Simulation summary

| compound | space group | case | theory | remark | result |
|---|---|---|---|---|---|
| beta-Ga$_2$O$_3$ | - | (V$_\text{Ga}$–In$_\text{Ga}$) defect complex, charge -2, spin 1/2, on the Ga site with 4 O at a mean 1.84 Å and the Ga site with 6 O at a mean 2.00 Å, about Cs symmetry, nucleus: Ga with 6 O at 1.87 to 2.19 Å, part of the defect, 6.53 Å from the atom with the most spin | r²SCAN on HSE06 geometries | - | e²qQ/h for ⁶⁹Ga -35.6 MHz; local spin population from Voronoi analysis 0.000 electrons |
| non-crystalline In-Ga oxide of metal composition In:Ga = 1:2 | - | Ga atom (bonded to 5 O; 2.64 Å from the defect) at interstitial H (charge +1; as a hydroxyl; nearest metals Ga at 2.6 Å, Ga at 2.6 Å, Ga at 2.7 Å, Ga at 3.1 Å and In at 3.3 Å) | LAK on r²SCAN geometries | such values missed their lab check; a learned potential made the glass; includes a lasting rearrangement of the glass | NQCC C_Q for Ga-71 -13.2 MHz |
| HfC | Fm$\bar{3}$m | interstitial osmium diffusion | optB86b-vdW on r²SCAN geometries | not checked against measurements | migration energy for three-dimensional diffusion 0.97 eV; transition-state solution energy of Os, highest saddle, vs. elemental bulk Os 10.48 eV |
| C at an interstitial site near the interface between (11$\bar{2}$0)-oriented 4H-SiC and its SiO$_2$ overlayer | - | in a-SiO$_2$, 4.6 Å from interface 2, bonded to 1 O + 1 Si for q = +2 and 1 O + 2 Si for q = -2 | hybrid DFT (HSE06) | one site in one model; includes a wider rearrangement of the stack; not converged with the cell's size; this method missed its lab check | 0/-1 trap level above the valence band edge of 4H-SiC 2.64 eV; energy of the 4H-SiC CBM above the 0/-1 transition level 0.50 eV; thermodynamic transition level ε(0/-1) relative to the valence band maximum of amorphous SiO$_2$ 4.84 eV; trap depth below the conduction band of amorphous SiO$_2$, 0/-1 transition 2.63 eV |
| ScAl | Pm$\bar{3}$m | freestanding 3.02-nm-thick (111)-oriented thin film, 31 atomic layers thick, Al-terminated top and bottom, current in the [1$\bar{2}$1] direction at 300 K | RPBE on rescaled r²SCAN geometries | not checked against measurements | ballistic-limit G/W (chemical potential shift Δμ = -0.2 eV) 10.2 G₀/nm; ballistic-limit G/W (chemical potential shift Δμ = -0.1 eV) 9.70 G₀/nm; ballistic-limit G/W (chemical potential shift Δμ = +0.1 eV) 10.8 G₀/nm; ballistic-limit G/W (chemical potential shift Δμ = +0.2 eV) 12.1 G₀/nm |
| erbium-doped HfO$_2$ in the polar Pca2_1 phase, Er on 6.25% of cation sites with compensating V_O on 1.56% of O sites | - | (001) film with ε$_{xx}$ = ε$_{yy}$ = +2% in the film plane, one Hf$_{30}$Er$_2$O$_{63}$ SQS supercell, homogeneous reversal via space group Pbcm, O atoms traversing the cation planes | DFT (r2SCAN) | not checked against measurements | activation barrier for ferroelectric switching 186.2 meV per formula unit; relative energy of the reversed state (initial state = 0, dopants not redistributed) 3.8 meV per formula unit; P$_s$ = ΔP/2 along the c axis 71.7 μC/cm² |
| baddeleyite (ZrO$_2$) | - | (La$_\text{Zr}$–La$_\text{Zr}$) defect complex, charge -1, spin 1/2, about C1 symmetry, nucleus: O with 2 Zr at 2.18 Å and 1 La at 2.54 Å, with the most spin | r²SCAN on HSE06 geometries | this charge is never the stable one; in a test radical the isotropic part was over 25% off the all-electron value | ¹⁷O A$_{iso}$ -89.3 MHz; ¹⁷O anisotropic HFCC A$_{aniso}$ (A∥ = A$_{iso}$ + 2A_aniso) -112 MHz |
| diamond-cubic Ge | - | (P$_\text{Ge}$–C$_\text{Ge}$) defect complex, total magnetic moment 0 μB for q = +1 and 1 μB for q = 0 | DD-r²SCAN | the pair isn't bound at some charges | generalized coordinate change ΔQ, charge states +1/0 6.54 amu^½ Å; largest single-atom relaxation between charge states +1 and 0 0.73 Å |
| the reaction NbF5* + Si* → NbF4* + SiF* on Si-terminated NbSi2(10-12) precovered with 13.7 Si per nm² | - | 1.53 nm² cell | r²SCAN+rVV10//rev-vdW-DF2 | the same calculation in rev-vdW-DF2 missed its lab check on clean surfaces' barriers; the layer has a lower arrangement that the search missed; the surface itself rearranges | transition-state destabilization relative to the clean surface, both energies referenced to the gas (positive = less stable) 0.00 eV |
| aqueous cleavage of the Zn-O bond of Zn(OH)(H2O)2-OSn(OH)3 (a cluster model of an oxide of In, Ga, Zn or Sn, such as IGZO or ITO) by H2O2 (keeping its O-O bond) | - | 3 extra explicit H2O, [etchant] = 1 M, incoming ligand coordinates to the metal first | r²SCAN-D4/SMD//B3LYP-D4 | this method missed its lab check; the change with temperature is unreliable; the metal has fewer neighbors than in many solids, so may react far more easily than its film; the metal may hold too few waters; ωB97M-V's barriers on metals are below measured ones; forms with a further bridge, which can be much lower, were left out | log10 of the pseudo-first-order Eyring rate constant per bond in s⁻¹ at 80 °C and 1 mol/L etchant 7.5 |
| H transfer from adsorbed SiH$_3$N(CH$_3$)$_2$ to the surface, leaving adsorbed SiH$_2$N(CH$_3$)$_2$, on Si-terminated C54-TiSi$_2$(111) already bearing 8.8 CH$_3$ per square nanometer | - | cell cross-section 1.36 nm^2 | harmonic transition-state theory on optB88-vdW//rev-vdW-DF2 | the same calculation in rev-vdW-DF2 missed its lab check on clean surfaces' barriers; the barrier may be far too high, as the path may not begin at the reactant's lowest pose; the surface itself rearranges; the layer rearranges into a higher form than its reference, and a lower one may exist; may include a further rebuilding of the surface; may be too fast, as any rise to the separated fragments isn't counted | log10(s$_r$) at 300 °C, with s$_r$ the reactive sticking coefficient without blocking by the layer -12.6 |
| θ-TaN(0001), with a full layer of NH in the places of the next N | - | N atom (in Cl3H2NTa; bonded to 2 H and Ta; accepting an H bond from N) of the adsorbed product of the step N-TaCl4* + NH2 → N-TaCl3(NH2)* + Cl (earlier: TaCl5 binds at N-H and loses Cl as HCl), surface coverage 1.12 nm⁻² | r²SCAN+rVV10 | an idealized termination; the product may have lower forms | r(N-H) 1.01 Å; r(N-Ta) 2.01 Å; H···A contact length of the accepted hydrogen bond (D = N) 1.99 Å; height above the topmost non-hydrogen atom of the adsorbate-free surface 2.7 Å |